Simulation summary

1. ZrNi4Au4 in I4/mmm, No. 139: PET-OMat-S (machine-learned potential) c44 60.33 GPa, Poisson's ratio (Voigt–Reuss–Hill average) 0.363, polycrystalline longitudinal sound velocity 4.091 km s⁻¹, transverse elastic wave velocity in the polycrystal 1.898 km s⁻¹, Θ_D (elastic) 257.7 K
2. In6As5Sb in P3m1, No. 156: DFT (r2SCAN) c44 23.72 GPa, Poisson's ratio (Voigt–Reuss–Hill average) 0.292, theoretical Vickers hardness (H_v, empirical model) 3.977 GPa, polycrystalline longitudinal sound velocity 4.021 km s⁻¹, transverse elastic wave velocity in the polycrystal 2.181 km s⁻¹, Θ_D (elastic) 234.2 K
3. Hg3Zn2Te5 in R3m, No. 160: PET-MAD-S 1.6 (machine-learned potential) c44 13.80 GPa, Poisson's ratio (Voigt–Reuss–Hill average) 0.332, polycrystalline longitudinal sound velocity 3.001 km s⁻¹, transverse elastic wave velocity in the polycrystal 1.504 km s⁻¹, Θ_D (elastic) 157.1 K
4. Pd2AuCuSn4 in P-3m1, No. 164: PET-OMat-S (machine-learned potential) c44 37.34 GPa, Poisson's ratio (Voigt–Reuss–Hill average) 0.398, polycrystalline longitudinal sound velocity 3.460 km s⁻¹, transverse elastic wave velocity in the polycrystal 1.425 km s⁻¹, Θ_D (elastic) 173.9 K
5. V4Mo3Ir in P4/mmm, No. 123: SevenNet-0 (machine-learned potential) c44 25.84 GPa, Poisson's ratio (Voigt–Reuss–Hill average) 0.427, polycrystalline longitudinal sound velocity 5.574 km s⁻¹, transverse elastic wave velocity in the polycrystal 1.988 km s⁻¹, Θ_D (elastic) 276.9 K
6. Co4AgTi5 in P4/mmm, No. 123: DFT (PBEsol) c44 59.55 GPa, max. atomic spin moment m_s 0.740 μB, Poisson's ratio (Voigt–Reuss–Hill average) 0.359, polycrystalline longitudinal sound velocity 5.648 km s⁻¹, transverse elastic wave velocity in the polycrystal 2.647 km s⁻¹, Θ_D (elastic) 372.6 K
7. KBrF2 in R-3m, No. 166: DFT (PBEsol) c44 -1.83 GPa
8. MgY2Ni4Ge3 in P-4m2, No. 115: PET-OMat-S (machine-learned potential) c44 44.91 GPa, Poisson's ratio (Voigt–Reuss–Hill average) 0.357, polycrystalline longitudinal sound velocity 4.837 km s⁻¹, transverse elastic wave velocity in the polycrystal 2.280 km s⁻¹, Θ_D (elastic) 300.6 K
9. Ta4Nb3 in P6/mmm, No. 191, cell parameters taken from Ta4V3: PET-MAD-S 1.6 (machine-learned potential) c44 70.27 GPa, Poisson's ratio (Voigt–Reuss–Hill average) 0.331, polycrystalline longitudinal sound velocity 4.899 km s⁻¹, transverse elastic wave velocity in the polycrystal 2.465 km s⁻¹, Θ_D (elastic) 324.7 K
10. Cd6Ni in R-3, No. 148: SevenNet-l3i5 (machine-learned potential) c44 5.41 GPa, Poisson's ratio (Voigt–Reuss–Hill average) 0.456, polycrystalline longitudinal sound velocity 2.723 km s⁻¹, transverse elastic wave velocity in the polycrystal 0.773 km s⁻¹, Θ_D (elastic) 96.42 K
11. CoPt4Cu3 in P3m1, No. 156: EAM (force field) c44 45.59 GPa, Poisson's ratio (Voigt–Reuss–Hill average) 0.375, polycrystalline longitudinal sound velocity 3.930 km s⁻¹, transverse elastic wave velocity in the polycrystal 1.759 km s⁻¹, Θ_D (elastic) 251.4 K
12. Ta2Co3Ir in R-3m, No. 166: PET-OMat-S (machine-learned potential) c44 122.6 GPa, Poisson's ratio (Voigt–Reuss–Hill average) 0.288, polycrystalline longitudinal sound velocity 5.206 km s⁻¹, transverse elastic wave velocity in the polycrystal 2.839 km s⁻¹, Θ_D (elastic) 395.7 K
13. Pt3PdIn2 in P4/mmm, No. 123: PET-MAD-S 1.6 (machine-learned potential) (remark: doubtful: the cell is unstable against strain in DFT) c44 58.58 GPa, Poisson's ratio (Voigt–Reuss–Hill average) 0.378
14. Zr3Ti3CoSeS in P-6, No. 174: MACE-MPA-0 (machine-learned potential) c44 79.15 GPa, Poisson's ratio (Voigt–Reuss–Hill average) 0.322, polycrystalline longitudinal sound velocity 5.881 km s⁻¹, transverse elastic wave velocity in the polycrystal 3.014 km s⁻¹, Θ_D (elastic) 392.3 K
15. PdAu6Al in I4/mmm, No. 139: PET-OMat-S (machine-learned potential) c44 16.65 GPa, Poisson's ratio (Voigt–Reuss–Hill average) 0.443, polycrystalline longitudinal sound velocity 3.108 km s⁻¹, transverse elastic wave velocity in the polycrystal 0.993 km s⁻¹, Θ_D (elastic) 130.6 K
16. CaAg2SnS4 in I-42m, No. 121: PET-OMAD-S (machine-learned potential) c44 13.59 GPa, Poisson's ratio (Voigt–Reuss–Hill average) 0.423
17. CoAgAl5 in R3m: EAM (force field) (remark: doubtful: it relaxed to a cell whose proportions differ from the given one's by over 8%) c44 30.34 GPa, Poisson's ratio (Voigt–Reuss–Hill average) 0.338, polycrystalline longitudinal sound velocity 5.590 km s⁻¹, transverse elastic wave velocity in the polycrystal 2.767 km s⁻¹, Θ_D (elastic) 368.3 K
18. NiCu7 in I4/mmm, No. 139: GFN1-xTB (tight binding) c44 25.88 GPa, Poisson's ratio (Voigt–Reuss–Hill average) 0.384, polycrystalline longitudinal sound velocity 3.598 km s⁻¹, transverse elastic wave velocity in the polycrystal 1.562 km s⁻¹, Θ_D (elastic) 219.9 K
19. YCrRh6 in P4/mmm, No. 123: MACE-MPA-0 (machine-learned potential) c44 96.82 GPa, Poisson's ratio (Voigt–Reuss–Hill average) 0.299, polycrystalline longitudinal sound velocity 5.468 km s⁻¹, transverse elastic wave velocity in the polycrystal 2.927 km s⁻¹, Θ_D (elastic) 393.2 K
20. CdIn2GeBi4 in I-42m, No. 121: MACE-MPA-0 (machine-learned potential) c44 9.97 GPa, Poisson's ratio (Voigt–Reuss–Hill average) 0.384, polycrystalline longitudinal sound velocity 2.467 km s⁻¹, transverse elastic wave velocity in the polycrystal 1.069 km s⁻¹, Θ_D (elastic) 107.4 K
21. Sc2FeAl4Ga2 in I4/mmm: SevenNet-l3i5 (machine-learned potential) c44 16.29 GPa, Poisson's ratio (Voigt–Reuss–Hill average) 0.358, polycrystalline longitudinal sound velocity 5.609 km s⁻¹, transverse elastic wave velocity in the polycrystal 2.634 km s⁻¹, Θ_D (elastic) 341.9 K
22. LiHfIrSi in F-43m, No. 216: DFT (PBEsol) c44 113.5 GPa, Poisson's ratio (Voigt–Reuss–Hill average) 0.295, polycrystalline longitudinal sound velocity 4.989 km s⁻¹, transverse elastic wave velocity in the polycrystal 2.689 km s⁻¹, Θ_D (elastic) 368.1 K
23. IrCoSi in P4/nmm, No. 129: SevenNet-l3i5 (machine-learned potential) c44 49.11 GPa, Poisson's ratio (Voigt–Reuss–Hill average) 0.409, polycrystalline longitudinal sound velocity 5.426 km s⁻¹, transverse elastic wave velocity in the polycrystal 2.132 km s⁻¹, Θ_D (elastic) 311.1 K
24. Mg4PbSiO8 in P3m1, No. 156: MACE-MPA-0+D3(BJ) (machine-learned potential) c44 38.57 GPa, Poisson's ratio (Voigt–Reuss–Hill average) 0.347, polycrystalline longitudinal sound velocity 5.623 km s⁻¹, transverse elastic wave velocity in the polycrystal 2.723 km s⁻¹, Θ_D (elastic) 400.9 K